C (Fd-3m), triaxial tension, σ1 = σ2 = σ3
functional: r²SCAN
mean stress σm in hydrostatic tension at 0.8% mean normal strain: 10.3 GPa
mean stress σm in hydrostatic tension at 2% mean normal strain: 24.0 GPa
mean stress σm in hydrostatic tension at 4% mean normal strain: 42.6 GPa
mean stress σm in hydrostatic tension at 6% mean normal strain: 56.8 GPa
mean stress σm in hydrostatic tension at 8% mean normal strain: 67.3 GPa
mean stress σm in hydrostatic tension at 10% mean normal strain: 74.8 GPa

ordered Hf0.5Zr0.5O2 (P21), C on the O site, ordered alloy structure, 2a position with a local environment of 2 Zr, 2 Hf and 4 O, site–neighbour distances averaging 2.38 Å
functional: r²SCAN
no. of unpaired e⁻ (charge -2): 0.0

a-InGaO (In:Ga = 1:1), O atom (bonded to 2 In and 2 Ga at 1.86 to 2.37 Å), undefected host, quenched structure no. 4
functional: HSE06 on r2SCAN geometries
remark: such values missed their lab check; a learned potential made the glass
¹⁷O NMR quadrupolar coupling parameter C_Q: 3.23 MHz

otherwise hydrogen-covered silicon (001)-(2×1) surface with SB steps in the rebonded configuration, reaction Si3H8(g) → Si2H5* + SiH3* (dissociative adsorption) at two neighbouring rebonded atoms at a step's foot (bare Si and bare Si), in-plane supercell area 4.73 nm²
functional: HSE06-D3(BJ)//r2SCAN+rVV10
remark: r2SCAN+rVV10 missed its lab check on barriers; a barrierless path may exist
ΔE‡ (from the adsorbed state): 0.20 eV
apparent barrier referenced to separated reactants: -0.61 eV
reverse barrier: 2.50 eV
Ea,overall (largest energy increase from any state to a later one): 0.20 eV